DFT results

We ran r2SCAN on the (110) surface of Sc5SiS4 (I4/m, no. 87) (outermost layer ScS, subsurface ScS and ScSi) and found that its mean in-plane tensile surface stress is 0.7 N/m.